Calculated properties

Task: estimate the r²SCAN result for CrCeGe3 [P63/mmc].
Answer: calculated density 7.07 g/cm^3, E_compound − E_competing phases -8 meV atom⁻¹, E_coh 4.29 eV per atom and electronic density of states at the Fermi level N(EF) 0.34 per eV per atom